First-principles data

We ran r2SCAN+rVV10 on one potassium atom on an unsupported 1H-MoS2 monolayer with two neighbouring columns of sulfur removed (remark: not checked against measurements) and found that its energy barrier for passing through the monolayer from the landing site is 5.15 eV. When lone Cd atom on a substrate-free h-BN monolayer having a single vacancy at an B site is calculated with rev-vdW-DF2 on r2SCAN+rVV10 geometries (remark: not checked against measurements; leaving the opening costs more), the energy barrier for passing through the monolayer from the landing site is 1.71 eV. When one Ni atom on free-standing monolayer 1H-MoS2 with O in place of both S atoms of one column is calculated with r2SCAN+rVV10 (remark: not checked against measurements; assumes that the spin changes freely), the energy barrier for passing through the monolayer from the landing site is 3.53 eV. We ran r2SCAN+rVV10 on W single atom on pristine InSe monolayer, free-standing (remark: not checked against measurements; a trap on the path costs more to leave) and found that its energy barrier for passing through the monolayer from the landing site is 0.16 eV. When free-standing monolayer 1H-MoS2 with a 21.8°, Mo-Mo-bonded 5-7 tilt boundary and one adsorbed Ir atom is calculated with HSE06+rVV10 on r2SCAN+rVV10 geometries (remark: not checked against measurements; assumes that the spin changes freely; leaving the opening costs more), the energy barrier for passing through the monolayer from the landing site is 0.99 eV and the through-plane migration barrier across the sheet from the deepest site is 1.13 eV. When one Cs atom on free-standing single-layer h-BN with a one-ring hole of six atoms, mono-H-terminated at its 6 rim atoms is calculated with r2SCAN+rVV10 (remark: not checked against measurements), the energy barrier for passing through the monolayer from the landing site is 2.63 eV. When one Mo atom on free-standing pristine monolayer 1H-WS2 is calculated with r2SCAN+rVV10 (remark: not checked against measurements; assumes that the spin changes freely), the energy barrier for passing through the monolayer from the landing site is 3.12 eV. We ran HSE06+rVV10 on r2SCAN+rVV10 geometries on one Rh atom on a substrate-free 1T-HfS2 single layer with an isolated S vacancy in the upper atomic plane of S (remark: not checked against measurements) and found that its penetration barrier from above, relative to the landing site is 1.36 eV and its energy barrier for penetration through the sheet from below, measured from the landing site is 1.48 eV. When one Li atom on a substrate-free 1T-PtS2 single layer with an isolated S vacancy in the upper atomic plane of S is calculated with rev-vdW-DF2 on r2SCAN+rVV10 geometries (remark: not checked against measurements), the penetration barrier from above, relative to the landing site is 1.89 eV and the energy barrier for penetration through the sheet from below, measured from the landing site is 1.96 eV. We ran RPBE on r2SCAN+rVV10 geometries on one aluminum atom on free-standing monolayer 1H-MoSe2 with a vacancy of one molybdenum and three of its selenium neighbours (cut from the upper face) (remark: not checked against measurements; leaving the opening costs more) and found that its penetration barrier from above, relative to the landing site is 0.44 eV. We ran r2SCAN+rVV10 on one O atom on free-standing monolayer 1H-MoS2 with O in place of one S of the upper face (remark: r2SCAN+rVV10 missed the one such barrier measured; bonds of the sheet break open; the atom probably desorbs more easily than it passes; changing places with one of the sheet's atoms may be far easier) and found that its barrier to pass through the sheet from where it lands (from above) is 3.55 eV and its barrier to pass through the sheet from where it lands (from below) is 3.59 eV. When one Ir atom on free-standing monolayer 1H-WS2 with two neighbouring empty S columns is calculated with RPBE on r2SCAN+rVV10 geometries (remark: not checked against measurements; leaving the opening costs more), the energy barrier for passing through the monolayer from the landing site is 1.64 eV.